{"compound": "H-terminated Si(100)-(2×1) (one H per dimer atom)", "system": "surface Si atom (bonded to H and 2 Si; level with the adsorbate-free surface's top heavy atom) beside adsorbed atomic Cl, coverage 0.85 per nm²", "method": "r2SCAN ΔSCF on r2SCAN+rVV10 geometries", "remark": "its lab check passed, but had no case like this; a bond of the surface opens", "core-level Si 2p3/2 binding energy (from the vacuum level of the adsorbate-free surface, calibrated to one measured line) [eV]": 104.05, "core-level Si 2p3/2 binding-energy shift (relative to the substrate's own line) [eV]": 0.20, "initial-state part of the Si 2p3/2 shift (relative to the substrate's own line) [eV]": 0.00, "final-state (screening) part of the Si 2p3/2 shift (relative to the substrate's own line) [eV]": 0.20}